Simulation summary

At the r2SCAN level, Ta3Al2C in No. 213 shows a bulk modulus of 219 GPa. At the r²SCAN with spin-orbit coupling level, TeSe2O6 in Pa-3 shows a linear coefficient of the conduction edge's spin splitting in r2SCAN of 0.00 eV Å, a share of Rashba's pattern in the conduction edge's spins in r2SCAN of 0.00 % and a valley splitting of the valence edge in r2SCAN of 0.000 meV. At the r²SCAN+rVV10 level, the (101) Cs3SbTe4 surface in No. 62 (remark: perhaps lowered by a distortion) shows a surface energy of 0.3 J/m². According to r²SCAN+rVV10, the (111) Hf2Sb3 surface in No. 129 has a surface energy of 0.8 J/m². At the r2SCAN level, monoclinic nickel diphosphide shows a shear modulus of 76 GPa and a Young's modulus of 188 GPa. According to r²SCAN+rVV10, KSrTiTaO6 in No. 99 has a net moment of 0.0 μB per atom. At the r2SCAN level, MoBe2C2 in No. 194 shows a shear modulus of 247 GPa and a Young's modulus of 572 GPa. According to r²SCAN+rVV10, K2Cd2W2Te4Br3Cl3 in P3 has a calculated least direct gap of 1.06 eV.